{"compound": "c-In2O3", "system": "zinc replacing indium adjacent to germanium replacing indium, charge +1, spin 1/2, on the In site with 6 O at a mean 2.18 Å and the In site with 6 O at a mean 2.19 Å, about C1 symmetry, nucleus: In with 6 O at 2.11 to 2.27 Å, 2.27 Å from the atom with the most spin", "method": "PBEsol on HSE06 geometries", "remark": "a lower, rearranged state exists; the isotropic part lacks core polarization", "indium-115 isotropic HFC constant [MHz]": -73.5, "¹¹⁵In dipolar hyperfine coupling T (A∥ = A_iso + 2T) [MHz]": -0.19}